Formula  Space group  Theory  Remark  Theoretical band gap [eV]  expt.
Li13Co6RuO20  P1, #1  r2SCAN+U  -  0.5  -
MgFeO2  I41/amd  PBE+U  -  2.1  -
Na2B2Te3O13  P1  r2SCAN  -  2.3  -
erbium chloride  Cmcm, #63  HSE06  4f levels left out  4.8  -
KAlTe2  P2_12_12_1, #19  HSEsol  -  3.3  -
ThFeAl  P-62m  r2SCAN  -  0.0  -
silver iodide  I4/mmm, #139  HSE06  -  1.1  AgI (phase not stated): band gap 2.8 eV (298 K)
NiPt5Cu  Amm2, #38  r2SCAN  -  0.0  -
KCu2TaSe4  Ama2, #40  HSE06  -  2.5  -
La2ThGeSe3  Cc, #9  HSE06  -  0.6  -
La2Ni2Cl  P-6m2, #187  r2SCAN+rVV10  -  0.0  -
Tl2SiCl6  P6_3mc, #186  DD-RSH-CAM with spin-orbit coupling  -  5.1  -
NaNbO2  P6_3/mmc, #194  DD-r2SCANH with spin-orbit coupling  -  2.4  -
Tm2In  P6_3/mmc, #194  r2SCAN  4f levels left out  0.0  -
CsSb4O6I  P6/mmm  HSE06  -  3.3  -
aleksite (PbBi2Te2S2)  -  rev-vdW-DF2  -  0.3  -
sodium lanthanum sulfide  P6_3mc, #186  QSGW  -  4.7  -
zinc fluoride  P3_121, #152  PBE  -  4.1  ZnF2 (P42/mnm): band gap 7.0 eV
KBrF4  I4/mcm  PBE0  -  6.1  -
Rb2BaMgBr6  Fm-3m, #225  DD-RSH-CAM with spin-orbit coupling  -  6.8  -
Cu2TiBr6  C2/m, #12  HSE06  -  1.8  -
BiPtI  F-43m  HSE06  -  1.1  -
Cs4PtGe4  I-4, #82  PBE  -  0.3  -
SrFe2F6  Fddd, #70  r2SCAN+U  -  2.6  -